Compound & Symmetry & Case & Theory & Result \\
\hline
HfZrTi2N4 & F222 & - & PW91 & density of states within about 0.4 eV of the Fermi level 0.406 states/eV per atom \\
rhombohedral gallium aluminum nitride Ga$_5$AlN$_6$ & R3, no. 146 & -0.8% [0001] uniaxial strain & GGA-PBE & volume 12 Å³ per atom \\